Computed values

Task: estimate the r²SCAN result for PdCsH3 (P6_3/mmc, no. 194).
Answer: real part of the dielectric constant at a wavelength of 633 nm 0.54 and ε″(633 nm) 0.32

Task: estimate the r²SCAN result for Ag5KF6 (C2/m, no. 12).
Answer: nearest-neighbour bond length d(Ag–F) 2.26 Å and nearest-neighbour bond length d(K–F) 2.55 Å

Task: estimate the r²SCAN result for Sn3In3Au3Pd (P3m1, no. 156).
Answer: absorption cross section per unit volume of a small sphere in water from 400 to 700 nm 10 μm²/μm³ and absorption cross section per unit volume of a small sphere in water from 700 to 1350 nm 2.9 μm²/μm³

Task: estimate the r2SCAN+U result for RuCuLaSrO6 (Pc, no. 7).
Answer: convex hull distance ΔE_hull 0.0 meV atom⁻¹ and D_calc 6.56 g/cm³

Task: estimate the r²SCAN result for Gd3CoAl3Si2 (P-62m).
Answer: net spin moment 0.00 Bohr magnetons per atom

Task: estimate the r²SCAN result for Al3MnZn2S8 (R-3m, no. 166).
Answer: saturation magnetization 0.18 T and spin polarisation P(E_F) 100 %

Task: estimate the r²SCAN result for Ga2Au8Mn (P-1, no. 2).
Answer: μ_Mn 4.35 Bohr magnetons

Q: What does r²SCAN give for CuLa2Ge2 (C2/m, no. 12)?
A: The shear modulus G is 44.3 GPa, the tensile modulus is 110 GPa, the Poisson's coefficient ν is 0.24, the D_calc is 6.76 g/cm³, the bulk modulus is 69.8 GPa and the elastic anisotropy index Aᵁ is 0.31.